{"compound": "La2AgAl2", "space_group": "C2/m, No. 12", "method": "r2SCAN meta-GGA", "interband imaginary permittivity ε″ at 0.5 eV": 48, "interband imaginary permittivity ε″ at 0.75 eV": 39, "interband imaginary permittivity ε″ at 1 eV": 38, "interband imaginary permittivity ε″ at 1.25 eV": 39, "interband imaginary permittivity ε″ at 1.5 eV": 33, "interband imaginary permittivity ε″ at 2 eV": 25}
{"compound": "Co2TiIn", "space_group": "Fm-3m, No. 225", "method": "r2SCAN meta-GGA", "interband imaginary permittivity ε″ at 3 eV": 26, "interband imaginary permittivity ε″ at 5 eV": 7.9}